{"compound": "Cs2ZnBe2Te4", "space_group": "Ibam", "method": "r2SCAN+rVV10", "calculated band gap [eV]": 2.27}
{"compound": "BCo₃GeY (101̄2)", "space_group": "P6/mmm, #191", "method": "DFT-r2SCAN", "WF [eV]": 4.30}
{"compound": "alpha-Al₂O₄Sr", "method": "r2SCAN+rVV10", "bulk modulus [GPa]": 88}
{"compound": "Sb₄Zr₅", "space_group": "P6₃/mcm, #193", "system": "Oᵢ", "method": "DFT-r2SCAN", "binding energy of an extra oxygen atom to the host lattice [eV]": 2.93, "volume occupied by a single inserted O atom [Å3]": 17.1, "ΔM_tot of the cell on adding one O atom [μB]": 0.00}
{"compound": "Cu6PtO8", "space_group": "Immm", "method": "r2SCAN+U", "enthalpy of formation [eV/atom]": -0.72}
{"compound": "CoLi₅N₃", "space_group": "Imm2, #44", "method": "DFT-r2SCAN", "total magnetic moment per atom [Bohr magnetons per atom]": 0.00}
{"compound": "Gd₂O₁₀Th₂U", "space_group": "C2/m, #12", "method": "DFT-r2SCAN", "shear modulus [GPa]": 78, "Young's modulus E [GPa]": 206}
{"compound": "Au₂Fe₃", "space_group": "I4/mmm, #139", "method": "DFT-r2SCAN", "largest site-resolved magnetic moment [μB]": 3.11, "spontaneous magnetization [T]": 1.43, "unsigned degree of spin polarisation at E_F [%]": 36, "lowest energy among non-FM spin configurations, referenced to FM [meV per magnetic atom]": 17}
{"compound": "ordered Mg₀.₂₅Cd₀.₇₅Te", "space_group": "Pmn2₁, #31", "method": "DFT-r2SCAN", "shear modulus [GPa]": 14, "Young's modulus E [GPa]": 36}
{"compound": "Ba2PdO3", "space_group": "Immm", "method": "DD-r2SCANH with spin-orbit coupling", "difference between the lowest direct and fundamental band gaps (E_dir − E_g) in DD-r2SCANH [eV]": 0.47}
{"compound": "HLiO₄SiZn", "space_group": "P2₁, #4", "method": "r2SCAN+D4", "shear modulus [GPa]": 29, "Young's modulus E [GPa]": 80}
{"compound": "B2 AuCd (110)", "space_group": "Pm3̄m, #221", "method": "RPBE", "ΔE_O (RPBE) [eV]": 1.61, "adsorption energy of OOH calculated with the RPBE functional [eV]": 3.92, "relative adsorption energy E_ad(O) − E_ad(OOH) at the RPBE level [eV]": -2.32}